[DFT-r2SCAN] Zr₃GeN [Cmcm]: ħω_p,a = 4.4 eV, plasma frequency along the b axis = 2.2 eV, ħω_p,c = 2.7 eV
[DFT-r2SCAN] BaPtP [P2₁3]: ħω_p = 1.7 eV, rms Fermi velocity √⟨v_F²⟩ = 0.30 ×10⁶ m/s, N_↑(EF) + N_↓(EF) = 0.28 per eV per atom, total e–ph coupling constant = 0.32, λtr = 0.33, energy below which phonons contribute 50% of the transport coupling constant λtr = 13 meV
[PBEsol with spin–orbit coupling] MgPtZn₂ [I4/mmm]: ħω_p,a = 6.9 eV, ħω_p,c = 5.2 eV
[DFT-r2SCAN] Ba₄PtGa₃ [Pmm2]: ħω_p = 2.4 eV, rms Fermi velocity √⟨v_F²⟩ = 0.28 ×10⁶ m/s, logarithmic moment ωln of the Eliashberg function = 6.3 meV, coupling-weighted RMS phonon energy = 8.4 meV, electron-phonon coupling constant λ times mean square phonon energy = 78 meV², energy below which phonons contribute 50% of the EPC constant λ = 6.1 meV
[DFT-r2SCAN] CsCl-type YCu: ħω_p = 5.4 eV, rms Fermi velocity √⟨v_F²⟩ = 0.65 ×10⁶ m/s, N_↑(EF) + N_↓(EF) = 0.53 per eV per atom, total e–ph coupling constant = 0.42, λtr = 0.49, energy below which phonons contribute 50% of the transport coupling constant λtr = 8.9 meV
[DFT-r2SCAN] TmZn₁₂ [I4/mmm]: ħω_p = 6.0 eV, rms Fermi velocity √⟨v_F²⟩ = 1.09 ×10⁶ m/s, N_↑(EF) + N_↓(EF) = 0.17 per eV per atom, total e–ph coupling constant = 0.29, λtr = 0.30, energy below which phonons contribute 50% of the transport coupling constant λtr = 11 meV
[DFT-r2SCAN] YPdAl₄Ge₂ [R-3m]: ħω_p = 3.7 eV, rms Fermi velocity √⟨v_F²⟩ = 0.72 ×10⁶ m/s, N_↑(EF) + N_↓(EF) = 0.20 per eV per atom, total e–ph coupling constant = 0.23, λtr = 0.24, energy below which phonons contribute 50% of the transport coupling constant λtr = 21 meV
[DFT-r2SCAN] TiGa₂ [I4₁/amd]: ħω_p = 3.5 eV, rms Fermi velocity √⟨v_F²⟩ = 0.49 ×10⁶ m/s, N_↑(EF) + N_↓(EF) = 0.29 per eV per atom, total e–ph coupling constant = 0.21, λtr = 0.23, energy below which phonons contribute 50% of the transport coupling constant λtr = 21 meV
[DFT-PBEsol] ordered NiGe₀.₂₅Si₀.₇₅ [P2₁/m]: ħω_p = 5.2 eV, rms Fermi velocity √⟨v_F²⟩ = 0.69 ×10⁶ m/s, logarithmic moment ωln of the Eliashberg function = 22 meV, coupling-weighted RMS phonon energy = 27 meV, electron-phonon coupling constant λ times mean square phonon energy = 150 meV², energy below which phonons contribute 50% of the EPC constant λ = 22 meV
[DFT-r2SCAN] SrMg [Pm-3m]: ħω_p = 4.7 eV, rms Fermi velocity √⟨v_F²⟩ = 0.60 ×10⁶ m/s, N_↑(EF) + N_↓(EF) = 0.88 per eV per atom, total e–ph coupling constant = 0.32, λtr = 0.36, energy below which phonons contribute 50% of the transport coupling constant λtr = 16 meV
[PBEsol with spin–orbit coupling] BaAuSn₃ [I4mm]: ħω_p,a = 5.1 eV, ħω_p,c = 2.1 eV
[DFT-r2SCAN] MgPd₆Bi [P4/mmm]: ħω_p,a = 4.1 eV, ħω_p,c = 3.9 eV